Calculated properties

According to DFT-HSE06, an ultrathin sheet of Si$_3$H has a calculated E$_g$^dir of 2.488 eV.

At the DFT-r2SCAN level, the (11-20) trigonal BaSb$_2$O$_6$ surface (P-31m, trigonal) (8.1 Å film) shows an E$_{vac}$ − E$_{VBM}$ of 7.23 eV.

At the DFT-PBE level, the (110) tetragonal TiCu surface (P4/mmm, tetragonal) (5.6 Å film) shows a work function φ of 3.92 eV.

At the DFT-PBEsol level, a substitutional Fe impurity at the Ni site (Fe$_\text{Ni}$) in orthorhombic PtNiF$_4$ (Cmmm, orthorhombic) (1 in 4) (remark: doubtful: the moment doesn't fit the electron count, so bands are partly filled on this k-mesh) shows a total magnetization of the cell of 2.883 μB and a maximum local spin moment of 3.396 μB.

At the DFT-PBE level, rhombohedral PtTe (R-3m, rhombohedral) (under -1% of biaxial strain in the (0001) plane) shows a density of electronic states g(E) within roughly 0.4 eV on either side of the Fermi level of 0.481 states/eV per atom.

According to SevenNet-0 (machine-learned potential), a substitutional Zr impurity at the In site (Zr$_\text{In}$) (site 1 of 2) in monoclinic In$_2$GaAl$_3$N$_6$ (Cm, monoclinic) (1 in 6) has a substitution energy E$_{sub}$ of -2.97 eV.

Measurements on Hf (P63/mmc) find a work function of 3.65 eV (value at 0 K, vacuum thermionic emission). At the DFT-PBEsol level, the (10-10) hcp Hf surface (11.0 Å film) shows a work function φ of 3.97 eV.

At the SevenNet-0 (machine-learned potential) level, Nb substituting for Hf in HfZrGeTiO8 (I-4) (1 in 4) shows a substitution energy E$_{sub}$ of 3.30 eV.

According to DFT-PBE, a thin film exposing the (10-10) face of AuCuSn$_2$ (about 8 Å thick) has a work function φ of 4.20 eV.

According to DFT-r2SCAN, the (111) cubic IrSn$_2$ surface (Fm-3m, cubic) (11.0 Å film) has a density of electronic states g(E) within roughly 0.2 eV on either side of the Fermi level of 0.622 states/eV per atom.

At the r2SCAN+rVV10 level, a substitutional Cl impurity at the S site (Cl$_\text{S}$) (next to 3 W) in hexagonal WMoS$_4$ (P-6m2, hexagonal) (1 in 16) (remark: doubtful: it includes the strain energy of another functional's geometry) shows a substitution energy E$_{sub}$ of 1.55 eV.

At the PET-OMat-S (machine-learned potential) level, a neutral Al-site vacancy (V$_\text{Al}$) in rhombohedral ScBi$_2$AlO$_6$ (R3, rhombohedral) (40-atom cell, from the pure elements) shows an E$_{form}$ of 9.96 eV.

At the PET-MAD-S 1.6+D3(BJ) (machine-learned potential) level, a sheet of gamma-InSe (R3m) (2 layers) shows a cleavage energy E$_{cl}$ of 0.30 J m-2.

According to PBE+D3(BJ), monoclinic La$_2$OSe$_2$ (P2$_1$/c, monoclinic) has a directional harmonic mean hole mass ⟨1/m$_h$*⟩⁻¹ of 0.751 m_0.

At the DFT-PBEsol level, a substitutional F impurity at the O site (F$_\text{O}$) in hexagonal CaHgOS (P6$_3$mc, hexagonal) (under +1.6% of biaxial strain in the (0001) plane (on the ordered crystal's own axes), 25% F) (remark: doubtful) shows a total magnetization of the cell of 0.189 μB and a maximum local spin moment of 0.045 μB.

According to DFT-PBE, trigonal ZrV$_2$CN$_2$ (P3m1, trigonal) has a density of electronic states g(E) within roughly 0.4 eV on either side of the Fermi level of 0.649 states/eV per atom.

At the DFT-PBE level, the (11-20) rhombohedral AuCu$_3$ surface (R-3m, rhombohedral) (5.4 Å film) (remark: doubtful: the k-mesh, or the interpolation on it, may be too coarse) shows a work function φ of 4.33 eV.

At the DFT-PBE level, monoclinic Si$_8$C$_7$Ge (Pm, monoclinic) shows a lattice parameter along the a axis of 5.560 Å, a b-axis lattice constant of 3.151 Å and a unit-cell edge length c of 10.57 Å.

According to DFT-PBEsol, the (100) tetragonal ThCoSi$_3$ surface (I4mm, tetragonal) (8.3 Å film) has a work function φ of 3.93 eV.

According to DFT-r2SCAN, a thin film exposing the (001) face of MgO (about 8 Å thick, with Ni for the outermost Mg) has an E$_{vac}$ − E$_{VBM}$ of 4.34 eV.

At the AM05 level, the (110) L10 FePd surface (5.7 Å film) shows a density of electronic states g(E) within roughly 0.2 eV on either side of the Fermi level of 1.020 states/eV per atom, a spin polarisation in the vicinity of the Fermi level of -72.97 % and a maximum local spin moment of 3.210 μB.

According to DFT-PBEsol, the (100) surface of IrPdSi2 (Pmn21) (8.7 Å film) has an E$_{surf}$ of 2.12 J m-2.

According to DFT (LDA), the (110) tetragonal TiAu$_2$ surface (I4/mmm, tetragonal) (12.1 Å film) has a density of electronic states g(E) within roughly 0.2 eV on either side of the Fermi level of 0.780 states/eV per atom and a maximum local spin moment of 0.001 μB.

According to PET-OMAD-S (machine-learned potential), the (100) monoclinic TiMoGe$_2$Si$_2$ surface (C2, monoclinic) (6.3 Å film) has an E$_{surf}$ of 1.76 J m-2.